First-principles data

Compound  Symmetry  System  Method  Remark  Result
Zr4C2SbS  P-6m2  -  HISS  -  DOS near EF (about ±0.2 eV) 0.288 states/eV per atom
Fe2Ir4GaAl  P4/mmm, no. 123  -  r²SCAN+rVV10  -  DOS near EF (about ±0.2 eV) 0.577 states/eV per atom; degree of spin polarisation around EF -66.84 %; G_VRH 93.14 GPa; E_Hill 249.3 GPa; elastic stiffness constant C11 421.4 GPa; elastic stiffness constant C12 131.5 GPa
CaPdCuGa2  I-4m2, no. 119  P = 10 GPa  DFT-LDA  -  DOS near EF (about ±0.2 eV) 0.490 states/eV per atom
MnGaAl  P42/mmc  -  AM05  -  DOS near EF (about ±0.2 eV) 0.486 states/eV per atom; degree of spin polarisation around EF 1.74 %; maximum local spin moment 1.422 μ_B
VRhCoIr  Pmmm, no. 47  +1.6% biaxial strain in (001), no Poisson relaxation  DFT (r2SCAN)  -  DOS near EF (about ±0.2 eV) 0.579 states/eV per atom; average band velocity magnitude at EF 4.187 10⁵ m/s; mean biaxial stress (tension positive) 10.07 GPa
HfWCSi  R3m, no. 160  P = 20 GPa  DFT (PBEsol)  doubtful: the average over energy may be far from the value at the Fermi level itself, and can even change the other way  DOS near EF (about ±0.2 eV) 0.420 states/eV per atom
iron tetraboride (FeB4)  Pnnm, no. 58  under biaxial strain of -3% in the (001) plane  r²SCAN+rVV10  -  DOS near EF (about ±0.2 eV) 0.306 states/eV per atom
IrAgCu2  P2/m, no. 10  -  DFT-LDA  -  DOS near EF (about ±0.2 eV) 0.672 states/eV per atom; average band velocity magnitude at EF 4.116 10⁵ m/s